CuAg3Cd2Ge2Te8 (space group C2, no. 5) / ωB97X (remark: doubtful: it includes the strain energy of another functional's geometry) / enthalpy of mixing ΔH_mix from the I-42m end members Cu2CdGeTe4 and Ag2CdGeTe4: 3.611 meV per atom